Calculated properties

At the DFT (r2SCAN) level, ScNiSn3 (space group Cmmm, orthorhombic) shows an EFG Vzz (Sc) of -0.31 ×10²¹ V/m², an asymmetry parameter η of the Sc EFG tensor of 0.49, a magnitude of the Sc quadrupole coupling constant of 1.66 MHz, a maximum scandium nuclear quadrupole resonance (NQR) frequency of 0.346 MHz, an EFG Vzz (Ni) of -2.05 ×10²¹ V/m² and an asymmetry parameter η of the Ni EFG tensor of 0.66.
At the DFT (r2SCAN) level, LaSc4Cu5 (space group P4/mmm, tetragonal) shows an EFG Vzz (La) of -21.2 ×10²¹ V/m², an asymmetry parameter η of the La EFG tensor of 0.00, a magnitude of the La quadrupole coupling constant of 105 MHz and a maximum lanthanum nuclear quadrupole resonance (NQR) frequency of 22.6 MHz.
At the DFT (r2SCAN) level, LiAc2SbO6 (space group C2/m, monoclinic) shows an EFG Vzz (Li) of 0.024 ×10²¹ V/m², an asymmetry parameter η of the Li EFG tensor of 0.59, a magnitude of the Li quadrupole coupling constant of 0.023 MHz, a maximum lithium nuclear quadrupole resonance (NQR) frequency of 0.012 MHz, an EFG Vzz (Ac) of -17.0 ×10²¹ V/m² and an asymmetry parameter η of the Ac EFG tensor of 0.83.
At the r²SCAN+rVV10 level, CsRbNaI3 (space group P21/m, monoclinic) shows an EFG Vzz (Cs) of 2.42 ×10²¹ V/m², an asymmetry parameter η of the Cs EFG tensor of 0.18, a magnitude of the Cs quadrupole coupling constant of 0.201 MHz, a maximum cesium nuclear quadrupole resonance (NQR) frequency of 0.043 MHz, an EFG Vzz (Rb) of -1.39 ×10²¹ V/m² and an asymmetry parameter η of the Rb EFG tensor of 0.10.
According to DFT (r2SCAN), Ag2GeS3 (space group Imm2, orthorhombic) has an EFG Vzz (Ag) of -4.00 ×10²¹ V/m², an asymmetry parameter η of the Ag EFG tensor of 0.12, an EFG Vzz (Ge) of -10.7 ×10²¹ V/m², an asymmetry parameter η of the Ge EFG tensor of 0.36, a magnitude of the Ge quadrupole coupling constant of 50.6 MHz and a maximum germanium nuclear quadrupole resonance (NQR) frequency of 8.34 MHz.
At the DFT (r2SCAN) level, La3Ni2Cu2Ge2Si2 (space group Immm, orthorhombic) shows an EFG Vzz (Ni) of 4.36 ×10²¹ V/m², an asymmetry parameter η of the Ni EFG tensor of 0.32, a magnitude of the Ni quadrupole coupling constant of 17.1 MHz, a maximum nickel nuclear quadrupole resonance (NQR) frequency of 8.69 MHz, an EFG Vzz (Cu) of 0.40 ×10²¹ V/m² and an asymmetry parameter η of the Cu EFG tensor of 0.22.
At the DFT (r2SCAN) level, Y2Cu2Ga (space group Immm, orthorhombic) shows an EFG Vzz (Ga) of 2.12 ×10²¹ V/m², an asymmetry parameter η of the Ga EFG tensor of 0.25, a magnitude of the Ga quadrupole coupling constant of 8.75 MHz and a maximum gallium nuclear quadrupole resonance (NQR) frequency of 4.42 MHz.
According to DFT (r2SCAN), ordered Sr0.5Ca0.5SiP2 (space group I-4, tetragonal) has an EFG Vzz (Sr) of 5.46 ×10²¹ V/m², an asymmetry parameter η of the Sr EFG tensor of 0.00, a magnitude of the Sr quadrupole coupling constant of 40.3 MHz, a maximum strontium nuclear quadrupole resonance (NQR) frequency of 6.71 MHz, an EFG Vzz (Ca) of 3.48 ×10²¹ V/m² and an asymmetry parameter η of the Ca EFG tensor of 0.00.
At the r²SCAN+rVV10 level, La3Te2S (space group P-3m1, trigonal) shows an EFG Vzz (Te) of 2.52 ×10²¹ V/m², an asymmetry parameter η of the Te EFG tensor of 0.00, an EFG Vzz (S) of -0.57 ×10²¹ V/m², an asymmetry parameter η of the S EFG tensor of 0.00, a magnitude of the S quadrupole coupling constant of 0.949 MHz and a maximum sulfur nuclear quadrupole resonance (NQR) frequency of 0.475 MHz.
According to DFT (r2SCAN), Pt7InAs2 (space group I4/mmm, tetragonal) has an EFG Vzz (In) of 0.45 ×10²¹ V/m², an asymmetry parameter η of the In EFG tensor of 0.00, a magnitude of the In quadrupole coupling constant of 8.47 MHz, a maximum indium nuclear quadrupole resonance (NQR) frequency of 1.41 MHz, an EFG Vzz (As) of 0.31 ×10²¹ V/m² and an asymmetry parameter η of the As EFG tensor of 0.00.
According to DFT (r2SCAN), CaPd2Sn2 (space group P4/nmm, tetragonal) has an EFG Vzz (Ca) of 0.56 ×10²¹ V/m², an asymmetry parameter η of the Ca EFG tensor of 0.00, a magnitude of the Ca quadrupole coupling constant of 0.555 MHz and a maximum calcium nuclear quadrupole resonance (NQR) frequency of 0.119 MHz.
According to DFT (r2SCAN), WNi4Rh (space group C2/m) has an EFG Vzz (W) of 3.83 ×10²¹ V/m², an asymmetry parameter η of the W EFG tensor of 0.48, an EFG Vzz (Rh) of 4.74 ×10²¹ V/m² and an asymmetry parameter η of the Rh EFG tensor of 0.19.
According to DFT (r2SCAN), tetragonal strontium magnesium tungstate has an EFG Vzz (Sr) of -3.43 ×10²¹ V/m², an asymmetry parameter η of the Sr EFG tensor of 0.00, a magnitude of the Sr quadrupole coupling constant of 25.3 MHz, a maximum strontium nuclear quadrupole resonance (NQR) frequency of 4.22 MHz, an EFG Vzz (Mg) of 0.086 ×10²¹ V/m² and an asymmetry parameter η of the Mg EFG tensor of 0.00.
According to DFT (r2SCAN), Cu8Au2Si (space group C2/m) has an EFG Vzz (Si) of 0.86 ×10²¹ V/m² and an asymmetry parameter η of the Si EFG tensor of 0.92.
At the r²SCAN+U level, Li5CrCl8 (space group Cmmm, orthorhombic) shows an EFG Vzz (Cr) of 0.71 ×10²¹ V/m², an asymmetry parameter η of the Cr EFG tensor of 0.10, a magnitude of the Cr quadrupole coupling constant of 2.58 MHz and a maximum chromium nuclear quadrupole resonance (NQR) frequency of 1.29 MHz.
At the DFT (r2SCAN) level, La2Ni9Ga (space group Cmmm, orthorhombic) shows an EFG Vzz (La) of 7.34 ×10²¹ V/m², an asymmetry parameter η of the La EFG tensor of 0.09, a magnitude of the La quadrupole coupling constant of 36.6 MHz, a maximum lanthanum nuclear quadrupole resonance (NQR) frequency of 7.83 MHz, an EFG Vzz (Ga) of 7.34 ×10²¹ V/m² and an asymmetry parameter η of the Ga EFG tensor of 0.73.
According to r²SCAN+rVV10, CaTiBi3 (space group Pbcm, orthorhombic) has an EFG Vzz (Ca) of -0.73 ×10²¹ V/m², an asymmetry parameter η of the Ca EFG tensor of 0.54, a magnitude of the Ca quadrupole coupling constant of 0.721 MHz, a maximum calcium nuclear quadrupole resonance (NQR) frequency of 0.150 MHz, an EFG Vzz (Ti) of -2.60 ×10²¹ V/m² and an asymmetry parameter η of the Ti EFG tensor of 0.26.
According to DFT (r2SCAN), V4NiRh4 (space group I4/mmm, tetragonal) has an EFG Vzz (V) of -0.60 ×10²¹ V/m², an asymmetry parameter η of the V EFG tensor of 0.76, a magnitude of the V quadrupole coupling constant of 0.755 MHz, a maximum vanadium nuclear quadrupole resonance (NQR) frequency of 0.152 MHz, an EFG Vzz (Ni) of -0.43 ×10²¹ V/m² and an asymmetry parameter η of the Ni EFG tensor of 0.10.
At the DFT (r2SCAN) level, Fr2NbOF5 (space group I4mm) shows an EFG Vzz (Fr) of 4.38 ×10²¹ V/m², an asymmetry parameter η of the Fr EFG tensor of 0.16, an EFG Vzz (Nb) of -12.2 ×10²¹ V/m², an asymmetry parameter η of the Nb EFG tensor of 0.00, a magnitude of the Nb quadrupole coupling constant of 94.5 MHz and a maximum niobium nuclear quadrupole resonance (NQR) frequency of 15.8 MHz.
According to r²SCAN+U, CuMn2Fe3(PO4)6 (space group P1) has an EFG Vzz (Cu) of 1.61 ×10²¹ V/m², an asymmetry parameter η of the Cu EFG tensor of 0.92, a magnitude of the Cu quadrupole coupling constant of 8.55 MHz and a maximum copper nuclear quadrupole resonance (NQR) frequency of 4.84 MHz.
According to r²SCAN+rVV10, KSrBiCl6 (space group P-31c, trigonal) has an EFG Vzz (K) of 0.46 ×10²¹ V/m², an asymmetry parameter η of the K EFG tensor of 0.00, a magnitude of the K quadrupole coupling constant of 0.665 MHz, a maximum potassium nuclear quadrupole resonance (NQR) frequency of 0.332 MHz, an EFG Vzz (Sr) of 2.44 ×10²¹ V/m² and an asymmetry parameter η of the Sr EFG tensor of 0.00.
At the DFT (r2SCAN) level, CoSbP (space group Pbca, orthorhombic) shows an EFG Vzz (Co) of -4.38 ×10²¹ V/m², an asymmetry parameter η of the Co EFG tensor of 0.21, a magnitude of the Co quadrupole coupling constant of 44.5 MHz, a maximum cobalt nuclear quadrupole resonance (NQR) frequency of 9.49 MHz, an EFG Vzz (Sb) of 9.81 ×10²¹ V/m² and an asymmetry parameter η of the Sb EFG tensor of 0.50.
At the r²SCAN+U+rVV10 level, CsTlNiI4 (space group P21/m, monoclinic) shows an EFG Vzz (Ni) of 4.15 ×10²¹ V/m², an asymmetry parameter η of the Ni EFG tensor of 0.42, a magnitude of the Ni quadrupole coupling constant of 16.3 MHz and a maximum nickel nuclear quadrupole resonance (NQR) frequency of 8.36 MHz.
According to DFT (r2SCAN), Ba2Mn2OSe2F2 (space group I4/mmm, tetragonal) has an EFG Vzz (Se) of 0.43 ×10²¹ V/m², an asymmetry parameter η of the Se EFG tensor of 0.00, an EFG Vzz (F) of 0.93 ×10²¹ V/m² and an asymmetry parameter η of the F EFG tensor of 0.00.